First-principles data

We ran DD-RSH-CAM on As on F's site in α-AlF3 in R-3c (remark: a further charge may be stable) and found that its highest stable charge is 4 e and its lowest stable charge is -2 e.